Calculations on AgGaI3Br in P1, #1 with r²SCAN+rVV10 yield a mean Ag Bader volume of 25.1 Å3, a mean Ga Bader volume of 14.7 Å3, a mean I Bader volume of 47.0 Å3 and a mean Br Bader volume of 39.1 Å3.

With r²SCAN+rVV10, we obtain for CsNa2SbBr6 in R3, #146 a mean Cs Bader volume of 40.2 Å3, a mean Na Bader volume of 9.6 Å3, a mean Sb Bader volume of 21.6 Å3 and a mean Br Bader volume of 42.1 Å3.